Q: What does transition-state theory on PBE0-D3(BJ) give for the gas-phase reaction Hf(tBu)(OMe)3 → HfH(OMe)3 + Me2C=CH2 (remark: not checked against measurements)?
A: The base-10 logarithm of the high-pressure limiting rate constant (in s⁻¹) at 200 °C is -3.3, the base-10 logarithm of the high-pressure limiting rate constant (in s⁻¹) at 300 °C is -0.4 and the base-10 logarithm of the high-pressure limiting rate constant (in s⁻¹) at 400 °C is 1.7.